DFT results

amorphous InGaZnO4 of low density (4.75 g/cm³), O atom (bonded to 3 In at 2.06 to 2.12 Å), defect-free, quenched sample 3 by HSE06 on r2SCAN geometries (remark: such values missed their lab check; a learned potential made the glass) -> C_Q(¹⁷O) 4.25 MHz
Ru(0001), with a quarter layer of O in hcp hollows (2×2), C atom (in C2H6N; bonded to 3 H and N; one of 2 alike) of reacted Sn(NMe2)4 (split into C6H18N3Sn (on Ru) and C2H6N (on Ru)), coverage 0.99 per nm² by PBEsol ΔSCF on r2SCAN+rVV10 geometries (remark: not checked against measurements; other products may be lower) -> C 1s BE shift vs. C bonded to 3 H and N in Sn(NMe2)4(g) (WF of adsorbate-free surface added) -0.89 eV
(Mg, Si)-codoped w-GaN with Mg on 16.7% and Si on 16.7% of cation sites, (0001) film, -2% epitaxial strain, one Ga32Mg8Si8N48 SQS supercell by r²SCAN (remark: not checked against measurements) -> ε⊥^S (static, E ⊥ c) 8.99, c-axis static dielectric constant, strain-clamped 10.34
rearranged hydroxylated hexagonal La2O3(0001) surface with OH groups, after substitution of Br for 2.5 OH per nm², 1.20 nm² surface cell by rev-vdW-DF2//r2SCAN+rVV10 (remark: a rebuilt layer, which a real surface needn't reach) -> vacuum potential energy step change from the unmodified surface, relative to the deep-slab potential 1.38 eV
OH-terminated amorphous Al2O3 (7.2 OH nm⁻²), reaction Ru(tmm)(CO)3 → Ru(tmm)(CO)2* + CO (Ru(tmm)(CO)3 = tricarbonyl(trimethylenemethane)ruthenium) at a full inhibitor layer of acetylacetone (enol) (bound by Hacac + OH* → C5H7O2* + H2O; 3.6 per nm²), less one molecule per cell,, 1.11 nm² supercell by optB88-vdW//r2SCAN+rVV10 (remark: not checked against measurements; an unconfirmed saddle; one patch of a glass that a learned potential made; the slab has a lower form) -> ETS relative to the separated reactants 1.46 eV, activation energy from the adsorbed state 2.07 eV, ΔETS, inhibited minus uninhibited surface, each at its best site 0.90 eV
fluorine-functionalized amorphous HfO2 at a coverage of 6.7 F/nm², inhibitor layer of (dimethylamino)trimethylsilane (bound by SiMe3(NMe2) + F* → C2H6N* + SiC3H9F), 1.19 nm² supercell by rev-vdW-DF2//r2SCAN+rVV10 (remark: r2SCAN+rVV10 missed its lab check on layers' densities and losses; another form might fill its gaps; one patch of a glass that a learned potential made; the slab has a lower form; this layer may not form) -> reaction energy per additional molecule on increasing the coverage from 1.7 to 2.5 nm⁻² 0.00 eV, reaction energy per additional molecule on increasing the coverage from 2.5 to 3.3 nm⁻² 0.47 eV
one Sr atom on free-standing monolayer 1T-SnS2 with one S vacancy in the upper face by rev-vdW-DF2 on r2SCAN+rVV10 geometries (remark: the same calculation in r2SCAN+rVV10 missed its lab check) -> E_sheet + E_free atom − E_sheet+atom at the most stable site 4.80 eV, energy at the most stable site relative to an adatom on the pristine sheet -1.07 eV
copper (111) surface, bare before adsorption, with 6.1 × 10¹⁴ O atoms/cm² adsorbed, removal of one surface atom as Cu(g), 0.66 nm² surface cell by r2SCAN+rVV10 (remark: not checked against measurements; an upper bound) -> minimum removal energy over the sites sampled, any ligands coming from the surface 4.89 eV
amorphous SiOCN (hydrogen content 11 at.%, cell composition Si40O40N18C10H14), reaction Si-C + H2O → Si-OH + H-C of one molecule with one Si-C bond, 1.98 Å bond selected for a low-energy activated complex, first shell of 3 O and 1 C for the attacked Si, 2 H and 2 Si for the leaving C, Si–C–neighbor angles 101°, 102°, 140° by transition-state theory on r2SCAN+rVV10 (remark: not checked against measurements; the glass is a bond-switching model; no tunnelling or back reaction) -> log10 of the pre-exponential factor in s⁻¹ at 900 °C, including the zero-point contribution 14.1
amorphous HfOF2 model, reaction Hf* + 4 F* + 4 CH4(g) → Hf vacancy + Hf(CH3)4(g) + 4 HF(g) at a top Hf atom (originally bonded to 6 F), 1.39 nm² surface cell by r2SCAN+rVV10 (remark: this method missed its lab check on which materials etch; one site of one small amorphous model) -> overall reaction energy per atom removed 12.81 eV
amorphous In-Zn oxide (In:Zn = 5:1), In atom (neighbours O at 2.10, 2.15, 2.16, 2.16 and 2.19 Å; nearest metal In at 2.93 Å; 2.15 Å from the defect) at an O vacancy (charge +1; the missing O was bonded to 4 In; nearest metals In at 1.9 Å, In at 2.1 Å, In at 2.4 Å, In at 2.9 Å and In at 3.7 Å) by LAK on r2SCAN geometries (remark: a learned potential made the glass; it may ionize in a larger cell; this form is never the stable one in HSE06) -> s-projected atomic spin population (PAW sphere) 0.016 electrons, np↑ − np↓ within the atomic PAW sphere 0.019 electrons, spin-up minus spin-down d occupation in the atom's PAW sphere 0.009 electrons
amorphous In-Ga-Zn oxide (In:Ga:Zn = 5:1:3), 40 In atoms, defect-free, quenched sample 2 by r2SCAN with semicore states (remark: such values missed their lab check, which had only other elements; a learned potential made the glass) -> average magnitude of the ¹¹⁵In quadrupole coupling constant C_Q over all In atoms 213 MHz, ¹¹⁵In QCC C_Q (mean magnitude over the 16 atoms with an oxygen coordination number of 5) 237 MHz, ¹¹⁵In QCC C_Q (mean magnitude over the 23 atoms with an oxygen coordination number of 6) 193 MHz
gaseous HfCl2Br, name: bromodichlorohafnium by PBE0-D3(BJ)//ωB97X-D3(BJ) (remark: not checked against measurements) -> ionisation energy (vertical) 7.97 eV, adiabatic ionization energy 7.68 eV, vertical electron affinity EA_v 1.20 eV, AEA 1.21 eV, vertical detachment energy (VDE) of the anion 1.33 eV
gaseous Hf(NEt2)4, name: tetrakis(diethylamido)hafnium by ωB97M-V//ωB97X-D3(BJ) -> ΔE_relax (cation, neutral geometry → cation geometry) -0.51 eV
2H-aluminium nitride, point defect O_{N}, q = -1, O displaced from the lattice site, without electron-phonon scattering, isotropic average by HSE06 (partly with r2SCAN force constants) + T-matrix and Boltzmann transport (remark: the same calculation in r2SCAN missed its lab check on dopants that give free carriers; the defect's scattering is probably a little low) -> threshold defect concentration (10% decrease in lattice thermal conductivity κ_lat, 300 K) 2.7e+18 per cm³, threshold defect concentration (50% decrease in lattice thermal conductivity κ_lat, 300 K) 4.3e+19 per cm³
clean Rh(111) surface, surface Rh atom (bonded to H and 9 Rh, and to S of the adsorbate; 0.1 Å above the adsorbate-free surface's top heavy atom) beside reacted BuSH (split into C4H9S (on Rh) and H (on Rh)), coverage = 1.01/nm2 by r2SCAN on r2SCAN+rVV10 geometries (remark: other products may be lower) -> Rh Bader charge (ground state) 0.06 e, QTAIM charge of Rh in the presence of the core hole, including the hole's charge -0.06 e
bare Mo(110) versus hydroxylated monoclinic ZrO2(-111), with 4.5 bridging OH per nm², initial uptake of dicarbonyl(methylcyclopentadienyl)(nitrosyl)molybdenum with no inhibitor, precursor at 10 Pa by transition-state theory on optB88-vdW//r2SCAN+rVV10 (no better than guessing on published processes) (remark: r2SCAN+rVV10 missed its lab check on sticking probabilities; first steps on ideal surfaces, not a film's selectivity; this approach missed its lab check on selectivity; uptake on Mo(110) may be too high) -> orders of magnitude by which uptake on Mo(110) is faster than on ZrO2 at 150 °C 4.4, orders of magnitude by which uptake on Mo(110) is faster than on ZrO2 at 250 °C 4.6, orders of magnitude by which uptake on Mo(110) is faster than on ZrO2 at 350 °C 4.8
α-quartz silicon(IV) oxide (P3221), O_{i}–Ge_{Si} center, charge +2, spin 1, about C1 symmetry, nucleus: O with 1 Si at 1.64 Å and 1 Ge at 1.72 Å, 2.61 Å from the atom with the most spin by DD-PBE0 on HSE06 geometries -> ¹⁷O isotropic hyperfine coupling constant -2.53 MHz, axial component of the ¹⁷O hyperfine tensor, (A∥ − A_iso)/2 -1.41 MHz, ¹⁷O quadrupole coupling constant -6.58 MHz, net spin within the atom's Voronoi cell 0.011 electrons
amorphous Si3N4 surface with 4.3 NH2 nm⁻² and 4.3 NH nm⁻², reaction [C5HF6O2]* + RuO4 → [C5HF6O2]O2RuO2* at a full inhibitor layer of hexafluoroacetylacetone (enol) (bound by Hhfac + NH2* → C5HO2F6* + NH3; 1.7 per nm²), less one molecule per cell,, 1.16 nm² supercell by rev-vdW-DF2//r2SCAN+rVV10 (remark: not checked against measurements; its edge-sharing tetrahedra may be unusually reactive; one patch of a glass that a learned potential made; the slab has a lower form) -> ETS relative to the separated reactants 0.02 eV, activation energy from the adsorbed state 0.66 eV, ΔE_rxn (separated reactants → adsorbed products) -1.08 eV
diamond cubic elemental silicon (Fd-3m), F_{i}–Zn_{Si} center, charge state -1, C1 symmetry by PBEsol at r2SCAN's lattice -> bond length r(F–Si) at the defect centre (64-site cell, one-point Brillouin-zone sampling) 1.660 Å
random wurtzite Al0.833Sc0.167N alloy by r²SCAN -> a-axis lattice constant 3.183 Å, lattice constant c 5.007 Å, average Al-N bond length 1.902 Å, average N-Sc bond length 2.065 Å
perovskite SrHfO3 with 2 Ga for Hf and 1 O vacancy in 8 formula units, lowest arrangement found, stress-free, space group Amm2, pseudocubic axes a ≤ b ≤ c by LDA (remark: not checked against measurements; its symmetry isn't settled; includes local shifts around the defects) -> average a-axis polar displacement of hafnium atoms 0.009 Å, b component of the average Hf polar displacement 0.009 Å, site-averaged Hf polar displacement δc 0.000 Å, polarization P from ionic displacements and formal charges 1.1 μC/cm2
gaseous RuMeCl2⁺, triplet, cation of: dichloro(methyl)ruthenium by ωB97M-V//ωB97X-D3(BJ) (remark: a ground state's spin is unsure) -> relative electronic energy of the quintet state (triplet = 0) 0.07 eV
amorphous indium gallium zinc oxide with an atomic ratio of In:Ga:Zn = 3:1:2, O atom (bonded to 2 In and 2 Zn; 3.02 Å from the defect) at an O vacancy (charge 0; the missing O was bonded to 3 In and 1 Zn; nearest metals Zn at 1.5 Å, In at 2.0 Å, In at 2.4 Å, In at 2.7 Å and In at 3.4 Å) by r²SCAN (remark: such values missed their lab check; a learned potential made the glass; includes a lasting rearrangement of the glass) -> C_Q(¹⁷O) 4.81 MHz, η (EFG) 0.08
non-crystalline In-Zn oxide of metal composition In:Zn = 1:2, O atom (neighbours Zn at 2.02 Å (which has 5 O), Zn at 2.13 Å (5 O), In at 2.17 Å (5 O), In at 2.19 Å (5 O); 2.45 Å from the defect) at an O vacancy (charge 0; the missing O was bonded to 2 In and 3 Zn; nearest metals Zn at 2.0 Å, In at 2.0 Å, Zn at 2.1 Å, In at 2.2 Å and Zn at 2.5 Å) by r2SCAN ΔSCF (remark: not checked against measurements; a learned potential made the glass; it may ionize in a larger cell) -> oxygen 1s core-level binding energy minus its mean value in the film without defects -0.18 eV
LaF3(0001), reaction La(acac)3* → La vacancy + La(acac)3(g) at a top La atom (originally bonded to 9 F), 1.33 nm² cell by RPBE//r2SCAN+rVV10 (remark: not checked against measurements; a state may be metastable) -> energy cost of releasing the etch product from the surface into the gas phase -0.85 eV
wurtzite GaN with Y on 33.3% of the cation sites, (0001) film at +2% biaxial strain, one quasi-random Ga32Y16N48 cell, uniform polarization reversal through the layered hexagonal structure by LDA (remark: the same calculation in r2SCAN+rVV10 missed its lab check; real films switch at far lower fields) -> forward-switching intrinsic Ec, from the steepest gradient of the energy–polarization path 22.6 MV/cm, intrinsic coercive field from the maximum slope of the switching path, backward 22.8 MV/cm
wurtzite MgO with 4 Be for Mg in 16 formula units, a single unstressed quasi-random cell by HSE06 on r2SCAN+rVV10 geometries (remark: not checked against measurements; the wurtzite cell's phonons weren't tested) -> energy relative to the rock-salt phase 4.0 meV per formula unit
polar orthorhombic (Pca21) HfO2 with Ta on 3.12% of the cation sites and N on 1.56% of the anion sites, stress-free, one quasi-random Hf31TaO63N cell, uniform polarization reversal through the tetragonal structure by GGA-PBEsol (remark: not checked against measurements) -> energy barrier to polarisation reversal, ΔEb 80.8 meV per formula unit, ΔE between final and initial polarization states, E_final − E_initial, with dopants kept on their original sites -0.5 meV per formula unit, Ps = ΔP/2 along the c axis 54.4 μC/cm2
amorphous indium gallium zinc oxide with an atomic ratio of In:Ga:Zn = 1:3:2, O atom (of a hydroxyl; neighbours Zn at 2.04 Å (which has 4 O), In at 2.13 Å (5 O), Zn at 2.36 Å (5 O); H at 0.971 Å; 0.97 Å from the defect) at interstitial H (charge +1; as a hydroxyl; nearest metals Zn at 2.4 Å, Zn at 2.5 Å, In at 2.6 Å, Zn at 2.7 Å and Zn at 3.0 Å) by r²SCAN (remark: such values missed their lab check; a learned potential made the glass) -> C_Q(¹⁷O) -5.97 MHz, η (EFG) 0.77
molybdenum (110) surface, bare before adsorption, with 7.2 × 10¹⁴ S atoms/cm² adsorbed, 0.84 nm² surface cell by r2SCAN+rVV10 -> ⟨q_Bader⟩ before modification, surface Mo sites taking up 1 added S -0.07 e, mean net atomic charge (Bader) after modification, surface Mo with 1 added S neighbours 0.29 e, initial mean bond distance to back-bonded Mo neighbours, intact bonds, for surface Mo that takes up 1 added S 2.695 Å, average backbond length to Mo after the modification for surface Mo bound to 1 of the added S (intact backbonds only) 2.708 Å
reactant complex of the gas-phase ligand exchange Pt(MeCp)(CH3)3 + BCl3 → Pt(MeCp)(CH3)2Cl + BCl2CH3, S = 0 by r2SCAN-D4//ωB97X-D3(BJ) (remark: not checked against measurements) -> ΔH(298 K) relative to separated reactants -56.1 kJ mol⁻¹